Computed values

| Compound | Symmetry | System | Method | Remark | Result | experimental value |
|---|---|---|---|---|---|---|
| tetragonal TiW$_{3}$ | P4/mmm | - | r2SCAN meta-GGA | - | phonon cutoff energy 38 meV | - |
| orthorhombic LiNb$_{2}$O$_{5}$ | Cmcm | - | r2SCAN meta-GGA | - | rms displacement u$_{rms}$ of O along [100] at T = 298 K 0.097 angstrom; u$_{rms}$(O) along b at 298 K 0.084 angstrom; r.m.s. amplitude of thermal vibration of O along the c-axis at T = 298 K 0.085 angstrom | - |
| monoclinic SrHg$_{2}$O$_{2}$Cl$_{2}$ | P2$_{1}$/c | at a temperature of 600 K | r2SCAN meta-GGA | - | phononic part of the thermal conductivity 0.64 W m-1 K-1; isotopically pure lattice thermal conductivity 0.64 W m-1 K-1; polycrystalline lattice thermal conductivity (100 nm grain size) 0.58 W m-1 K-1; lattice thermal diffusivity (D$_{lat}$) 0.33 mm²/s; heat capacity at constant volume (C$_{v}$) 1.95 MJ/(m³ K); heat-capacity-weighted relative anharmonic linewidth (% of phonon frequency) 7.4 | - |
| rhombohedral TeSe$_{2}$ | R$\bar{3}$m | - | r2SCAN+rVV10 | - | Te phonon band center 95 cm⁻¹; Se phonon band center 114 cm⁻¹ | - |
| monoclinic CaAl$_{2}$Si$_{2}$O$_{8}$ (CAS2) | P2$_{1}$ | - | r2SCAN meta-GGA | - | refractive index with the optical electric field at polar angle 86° from the z-axis and azimuthal angle 180° from the x-axis 1.554; refractive index with the optical electric field at polar angle 4° from the z-axis and azimuthal angle 0° from the x-axis 1.587; refractive index for light polarized along the b axis 1.588 | refractive index = 1.578 (svyatoslavite, at 589 nm, middle principal value) |
| theta-Fe$_{4}$Al$_{13}$ | - | Al 2p core electrons, reference: aluminium, in space group 225 | r2SCAN meta-GGA | - | BE relative to E$_{F}$ 72.38 eV; core-level binding energy shift -0.32 eV; initial-state contribution to the core-level shift -0.63 eV; final-state contribution to the core-level shift 0.31 eV | - |
| Ba4Sn2O | P21/m | - | r2SCAN meta-GGA | without LO-TO splitting | highest phonon wavenumber at q = 0 (without LO–TO splitting) 322 cm⁻¹ | - |
| Li2GeO3 | Cmc21 | - | r2SCAN meta-GGA | - | Li phonon band center 419 cm⁻¹; Ge phonon band center 293 cm⁻¹; O phonon band center 465 cm⁻¹ | - |